Computed values

When HfW7 (111) in P4/mmm is calculated with r2SCAN, the surface energy is 3.62 J/m².